First-principles data

Formula & Case & Functional & Remark & Result \\
\hline
a-InGaZnO₄ at a low density of 4.75 g/cm³ & O atom (bonded to 2 In and 1 Zn; 3.63 Å from the defect) at interstitial H (charge -1; as a hydroxyl; nearest metals In at 2.7 Å, In at 2.8 Å, In at 2.8 Å, Ga at 2.8 Å and Ga at 2.9 Å) & r²SCAN & not checked against measurements; a learned potential made the glass; it may ionize in a larger cell; metals trap two of the electrons, and in HSE06 such forms are almost never as stable as charge +1; includes a lasting rearrangement of the glass; without the cell's charged background, about 0.2 eV higher per unit of positive charge; with the core hole its sign may differ & O 1s BE shift (initial state only) vs. mean O BE of the defect-free film -0.02 eV; O 1s BE shift (initial state only, same atom, defective minus pristine) 0.31 eV \\
gas-phase protolysis Al(N(CH3)2)3 + HCOOH → Al(N(CH3)2)2(HCOO) + HN(CH3)2 & - & ωB97X-D3(BJ) & - & length of the first reactant's aluminum–nitrogen bond undergoing reaction 1.78 Å; Mayer bond order of the reacting Al-N bond in the first reactant 1.11; q_Hirshfeld(Al) in the first reactant 0.58 e; length of the reacting H–O bond in the second reactant 0.97 Å; H-O Mayer BO (reacting bond, reactant 2) 0.95 \\
the aqueous cleavage of the Si-N bond of Si(NH2)2(OH)-NHSiH3 (a cluster model of silicon nitride) by water (helped by H2PO4⁻) & 3 further explicit waters, etchant at 1 mol/L, an alternative to the lowest path found, associative path & PBE0-D3(BJ)/SMD//B3LYP-D4 & this method missed its lab check; ωB97M-V's Si-N barriers are far below those from measured etch rates & ΔG‡ at 25 °C (maximum rise in G from the reactants or any prior minimum) 41.4 kJ/mol \\
W(110) (clean surface) & F atom (in FS; bonded to S) of reacted SF6 (split into FS (on W) and 5 × F (on W)), coverage 0.88 per nm² & r²SCAN ΔSCF on r²SCAN+rVV10 geometries & not checked against measurements; other products may be lower & ΔBE(F 1s) vs. F bonded to S in SF₆(g) (adsorbate-free surface work function Φ added) -7.13 eV; ΔBE_initial(F 1s) vs. F bonded to S in SF₆(g), with Φ of the adsorbate-free surface added -2.35 eV; final-state component ΔE_final of the F 1s shift from F bonded to S in SF₆ gas, after addition of the work function of the surface without adsorbate -4.78 eV \\
bimolecular gas-phase abstraction step CH₃ + HfCl₄ → CH₃Cl + HfCl₃ & - & ωB97X-D3(BJ) & - & length of the first reactant's hafnium–chlorine bond undergoing reaction 2.31 Å; Mayer bond order of the reacting Hf-Cl bond in the first reactant 1.17; q_Hirshfeld(Hf) in the first reactant 0.66 e \\
gas-phase reaction Rh(cod)Cp → Rh(cyclo[CH2CH2CHCHCH2CHCHCH]) + CpH & cod: 1,5-cyclooctadiene & ωB97M(2)//PBE0-D3(BJ) & not checked against measurements; a ground state's spin is unsure & ΔH_rxn at 298 K 412.6 kJ/mol \\
a-SiO₂ (4.1 OH/nm²) & reaction [C4H9O3P]H* + HfCp(NMe2)3 → [C4H9O3P]Hf(C5H5)(NMe2)2* + HNMe2 (HfCp(NMe2)3 = (cyclopentadienyl)tris(dimethylamido)hafnium) at a full inhibitor layer of butylphosphonic acid (bound by BuPO3H2 + OH* → PC4H10O3* + H2O; 3.4 per nm²), less one molecule per cell,, 1.45 nm² cell, gas at 10 Pa & transition-state theory on r²SCAN+rVV10 & not checked against measurements; an upper limit; one patch of a glass that a learned potential made; the slab has a lower form; with estimated vibrations & log10 of the reactive sticking probability at 250 °C 0.0 \\
initially clean Pt(111) after adsorption of 3.7 I atoms per nm² & removal of one surface atom as PtI2(g), 0.80 nm² cell & rev-vdW-DF2//r²SCAN+rVV10 & not checked against measurements; an upper bound & lowest-energy removal cost among the sites examined, any ligands taken off the surface 5.95 eV \\
O-precovered Ru(0001) (0.25 ML, hcp sites, 2×2) & surface Ru atom (bonded to 9 Ru, and to S of the adsorbate; 1.2 Å below the adsorbate-free surface's top heavy atom) beside intact adsorbed PhSH, coverage 0.99 per nm² & r²SCAN+rVV10 & at best metastable, as a reacted form is lower & smallest bonded Ru–Ru distance 2.60 Å; max. Ru-Ru bond distance 2.72 Å; distance from surface Ru to the bonded S atom of the adsorbate 2.40 Å \\
a-In-Ga-O (cation ratio In:Ga = 1:2) & Ga atom (bonded to 4 O at 1.81 to 1.89 Å) (the 3rd highest in coupling of 3 such), defect-free, quenched sample 2 & HSE06 on r²SCAN geometries & such values missed their lab check; a learned potential made the glass & ⁷¹Ga C_Q -23.4 MHz \\
non-crystalline In–Ga–Zn oxide with [In]:[Ga]:[Zn] = 1:2:1 & O atom (of a hydroxyl; neighbours Ga at 1.87 Å (which has 4 O), Zn at 1.98 Å (4 O); H at 0.987 Å; 0.99 Å from the defect) at interstitial H (charge +1; as a hydroxyl; nearest metals Zn at 2.4 Å, Ga at 2.4 Å, In at 2.4 Å, Ga at 2.8 Å and In at 2.8 Å) & LAK ΔSCF on r²SCAN geometries & a learned potential made the glass; without the cell's charged background, about 0.2 eV higher per unit of positive charge & O 1s core-level shift (CLS) from the mean O binding energy in the pristine film 1.54 eV \\
an SnS-type monolayer of GeSe & in a form with the polar displacement along the diagonal, on its own relaxed lattice & r²SCAN & not checked against measurements; the gap closes away from the polar form, so it's sensitive to the k-mesh & total energy with respect to the polar structure 105.66 meV per 4-atom cell \\